clean Si(100)-p(2×2) with buckled dimers, C atom (bonded to H and 2 C; one of 2 alike) of intact adsorbed benzotriazole, surface coverage 0.85 nm⁻² / r²SCAN ΔSCF on r²SCAN+rVV10 geometries (remark: not checked against measurements; less sure, as electrons probably drifted into a level that the hole pulls down) / core-level C 1s binding-energy shift (relative to C bonded to H and 2 C in gaseous benzotriazole, a mean over 2 such atoms) -0.53 eV / final-state (screening) part of the C 1s shift (relative to C bonded to H and 2 C in gaseous benzotriazole, a mean over 2 such atoms) -1.82 eV
aminated (001) surface of monoclinic HfO2 with 3.8 bridging NH2 and 3.8 bridging OH groups per nm², C atom (bonded to O and 2 C; one of 2 alike) of intact adsorbed acetylacetone (enol), surface coverage 0.95 nm⁻² / r²SCAN ΔSCF on r²SCAN+rVV10 geometries (remark: not checked against measurements; the surface is metastable, as it has a lower form; at best metastable, as a reacted form is lower; less sure, as electrons probably drifted into a level that the hole pulls down) / core-level C 1s binding-energy shift (relative to C bonded to O and 2 C in gaseous Hacac, C-O 1.25 Å, C-C 1.43 to 1.50 Å) -0.56 eV / final-state (screening) part of the C 1s shift (relative to C bonded to O and 2 C in gaseous Hacac, C-O 1.25 Å, C-C 1.43 to 1.50 Å) -1.46 eV
ZrO2(-111) (monoclinic, hydroxylated, bridging OH at 4.5 nm⁻²), C atom (in C4H13N2OZr; bonded to 3 H and N; one of 4 alike) of the adsorbed product of the step O-Zr(NMe2)3* + H2O → O-Zr(NMe2)2(OH)* + HNMe2 (earlier: Zr(NMe2)4 binds at O-H and loses NMe2 as HNMe2), surface coverage 0.75 nm⁻² / r²SCAN ΔSCF on r²SCAN+rVV10 geometries (remark: not checked against measurements; the product may have lower forms) / core-level C 1s binding-energy shift (relative to C bonded to 3 H and N in gaseous Zr(NMe2)4, a mean over 8 such atoms) -0.81 eV / initial-state part of the C 1s shift (relative to C bonded to 3 H and N in gaseous Zr(NMe2)4, a mean over 8 such atoms) 0.31 eV / final-state (screening) part of the C 1s shift (relative to C bonded to 3 H and N in gaseous Zr(NMe2)4, a mean over 8 such atoms) -1.12 eV
α-cristobalite SiO2(101) with 4.9 single silanols per nm², C atom (in C4H11HfO2; bonded to 3 H and C; one of 2 alike) of the adsorbed product of the step O-Hf(OEt)3* → O-HfH(OEt)2* + MeCH=O (earlier: Hf(OEt)4 monomer binds at O-H and loses OEt as EtOH), coverage 0.61 per nm² / HSE06 ΔSCF on r²SCAN+rVV10 geometries (remark: not checked against measurements; the product may have lower forms) / core-level C 1s binding-energy shift (relative to C bonded to 3 H and C in gaseous Hf(OEt)4) -0.08 eV
bare W(110), C atom (bonded to 3 H and C; one of 4 alike) of intact adsorbed Si(OEt)4, coverage 0.88 per nm² / PBEsol ΔSCF on r²SCAN+rVV10 geometries (remark: not checked against measurements; partly dissociated, with a bond stretched by over 18%; at best metastable, as a reacted form is lower) / core-level C 1s binding-energy shift (relative to C bonded to 3 H and C in gaseous Si(OEt)4, after adding the adsorbate-free surface's work function) -0.48 eV
beta-Si3N4 (0001) (clean surface), C atom (bonded to 4 F) of intact adsorbed CF4, surface coverage 0.67 nm⁻² / r²SCAN ΔSCF on r²SCAN+rVV10 geometries (remark: not checked against measurements; the surface is metastable, as it has a lower form; at best metastable, as a reacted form is lower; less sure, as electrons probably drifted into a level that the hole pulls down) / core-level C 1s binding-energy shift (relative to C bonded to 4 F in gaseous CF4) -0.52 eV / final-state (screening) part of the C 1s shift (relative to C bonded to 4 F in gaseous CF4) -2.21 eV
amorphous Al2O3 with 7.2 OH per nm², C atom (bonded to O and 2 C; one of 2 alike) of intact adsorbed 2,2,6,6-tetramethyl-3,5-heptanedione (enol), coverage 0.45 per nm² / r²SCAN ΔSCF on r²SCAN+rVV10 geometries (remark: not checked against measurements; one small patch, and a learned potential made the glass; the surface is metastable, as it has a lower form; less sure, as electrons probably drifted into a level that the hole pulls down) / core-level C 1s binding-energy shift (relative to C bonded to O and 2 C in gaseous Hthd, a mean over 2 such atoms) 0.38 eV / final-state (screening) part of the C 1s shift (relative to C bonded to O and 2 C in gaseous Hthd, a mean over 2 such atoms) -0.89 eV
pristine Al(111), C atom (bonded to H, O and 2 C) of intact adsorbed iPrOH, surface coverage 0.91 nm⁻² / RPBE ΔSCF on r²SCAN+rVV10 geometries (remark: not checked against measurements; the hole is probably overscreened in this small cell) / core-level C 1s binding-energy shift (relative to C bonded to H, O and 2 C in gaseous iPrOH, after adding the adsorbate-free surface's work function) -0.87 eV
clean diamond(100) in the symmetric-dimer (2×1) structure, C atom (in CH3; bonded to 3 H, and to C of the surface) of reacted SiMe3Cl (split into C2H6ClSi (on C) and CH3 (on C)), surface coverage 0.99 nm⁻² / HSE06 ΔSCF on r²SCAN+rVV10 geometries (remark: not checked against measurements; other products may be lower) / core-level C 1s binding-energy shift (relative to C bonded to 3 H and Si in gaseous SiMe3Cl) -0.34 eV
4H-silicon carbide, iridium at an interstitial site, 4H polytype, charge +3, atom: C with 4 Si at 1.92 to 2.02 Å and 1 Ir at 2.21 Å, 2.2 Å from the defect / HSE06 ΔSCF on r²SCAN geometries (remark: such values missed their lab check) / core-level C 1s binding-energy shift (relative to the same site in the perfect crystal) 2.27 eV / core-level C 1s binding-energy shift (relative to the mean over C's sites in the perfect crystal) 2.30 eV
nitrided 4H-SiC/SiO2 stack with (0001) and (000-1) interfaces, C atom (bonded to 1 H at 1.10 Å and 3 Si at 1.90 to 2.15 Å; 2.2 Å from the defect's centre; 0.9 Å into the amorphous SiO2 from the interface at the Si face (0001) of 4H-SiC) at an O vacancy (charge +1; spin moment 1 μB; 2.0 Å into the amorphous SiO2 from the interface at the Si face (0001) of 4H-SiC) in a stack / HSE06 ΔSCF (remark: atoms' shifts narrowly missed their lab check; one small model of the interface; the mean of any spin-split line; atoms move off their sites; the carrier is trapped on other atoms nearby) / core-level C 1s binding-energy shift (relative to the same atom without the defect) 0.38 eV
pristine Ru(0001), C atom (in C14H17Ru; bonded to H, 2 C and Ru, and to 2 Ru of the surface) of the adsorbed product of the step Ru(EtCp)2 → C14H17Ru* + H* (Ru(EtCp)2 dissociates at a C-H bond of an ethyl's CH3), surface coverage 0.99 nm⁻² / RPBE ΔSCF on r²SCAN+rVV10 geometries (remark: not checked against measurements; the product may have lower forms) / core-level C 1s binding-energy shift (relative to C bonded to H, 2 C and Ru in gaseous Ru(EtCp)2, the lower in binding energy of 2 such, after adding the adsorbate-free surface's work function) 0.58 eV